{"formula": "NdPtGa3", "sg": "I-4m2", "xc": "r2SCAN", "spectral bandwidth of optical hyperbolicity [eV]": 0.00, "C* (CIE L*C*h)": 7, "CIE L*": 74, "a*": 2, "b* (yellowness/blueness)": -7, "smallest eigenvalue of the plasma frequency tensor [eV]": 5.01}